Calculated properties

According to AM05, C2N2Ti5W3 [C2] (remark: doubtful: it includes the strain energy of another functional's geometry) has a ΔHf of -0.8 eV atom⁻¹.

According to PET-OMat-S (machine-learned potential), Au9FeZn2 [P4/mmm] has a ΔHf of 0.0 eV atom⁻¹.

According to hybrid DFT (HSE06), Cu4NbTi4W3 [P-1] (remark: doubtful: it includes the strain energy of another functional's geometry) has a ΔHf of -0.1 eV atom⁻¹.

At the PET-OMAD-S (machine-learned potential) level, CuPtZn4 [C2/m] shows a ΔHf of -0.3 eV atom⁻¹.

At the DFT (PBEsol) level, PdPt4 [C2/m] shows a ΔHf of 0.0 eV atom⁻¹.

According to MACE-MPA-0 (machine-learned potential), Hg4MgS4Te [I-4m2] has a ΔHf of -0.4 eV atom⁻¹.

According to DFT (r2SCAN), O9Pb3Ti2Zr [Pm] has a ΔHf of -2.6 eV atom⁻¹.

At the optB86b-vdW level, MnAu3 [I4/mmm] (remark: not the ground state; doubtful: it includes the strain energy of another functional's geometry) shows a ΔHf of 0.0 eV atom⁻¹.

According to hybrid DFT (HSE06), BaCdNaSb [P4/nmm] has a ΔHf of -0.5 eV atom⁻¹.

According to DFT (r2SCAN), Cd2FN [Fd-3m] has a ΔHf of -0.6 eV atom⁻¹.

At the TM level, CdPd2Sc [Fm-3m] shows a ΔHf of -0.7 eV atom⁻¹.

According to DFT (r2SCAN), TiFe2AlO6 [P4/mmm] has a ΔHf of -1.3 eV atom⁻¹.